First-principles data

Q: What does r²SCAN give for ZnGa$_{2}$Al [P4/mmm]?
A: The atomic volume is 16.2 Å^3/atom.

Task: estimate the r²SCAN result for ordered Au$_{3}$Ga$_{0.5}$Al$_{0.5}$ [I4/mmm].
Answer: ε$_{2}$ at 0.5 eV excluding the intraband (Drude) term 90, ε$_{2}$ at 0.75 eV excluding the intraband (Drude) term 39, ε$_{2}$ at 1 eV excluding the intraband (Drude) term 21, ε$_{2}$ at 1.25 eV excluding the intraband (Drude) term 14, ε$_{2}$ at 1.5 eV excluding the intraband (Drude) term 12 and ε$_{2}$ at 2 eV excluding the intraband (Drude) term 9.7

Q: What does HSE06 give for MgFeTiO4 [P41]?
A: The maximum magnitude of the atomic-sphere moment μ(Fe) is 3.44 Bohr magnetons.

Q: What does r²SCAN shifted to the HSE06 gap give for titanite-type NaTiO(PO$_{4}$)?
A: The direct absorption onset at α = 1 μm⁻¹ is 4.97 eV, the calculated absorption onset energy minus bandgap is 0.05 eV, the direct absorption onset at α = 10 μm⁻¹ is 5.11 eV, the absorption coefficient at 589 nm from direct transitions is 0.00 per μm and the maximum theoretical PV efficiency for a 0.5-micrometer-thick absorber (direct absorption only) is 0.0 %.